| Crystal | Case | Method | Remark | Result |
|---|---|---|---|---|
| Mg_2 cluster on clean Si-Co-Si-trilayer-terminated CoSi<sub>2</sub>(111) | lowest flat-lying form | r2SCAN+rVV10 | - | d<sub>min</sub>(Mg-Mg) in the cluster 3.87 angstrom; d<sub>min</sub>(Si_surf) 2.58 angstrom; Q<sub>Bader</sub> of the cluster 3.03 e; sum of the Hirshfeld spin moments of the cluster atoms 0.0 μB; cluster/support interaction energy with the isolated cluster kept at its adsorbed geometry (positive for attraction) 5.96 eV |
| adsorbed 4-atom Mg cluster on the bare NiSi(010) surface, indexed in Pnma with the shortest axis as b | lowest flat-lying form | r2SCAN+rVV10 | the thin slab distorts; the surface is metastable, as it has a lower form | d<sub>min</sub>(Mg-Mg) in the cluster 3.22 angstrom; d<sub>min</sub>(Ni_surf) 2.45 angstrom; Q<sub>Bader</sub> of the cluster 5.57 e; sum of the Hirshfeld spin moments of the cluster atoms 0.0 μB; cluster/support interaction energy with the isolated cluster kept at its adsorbed geometry (positive for attraction) 9.51 eV |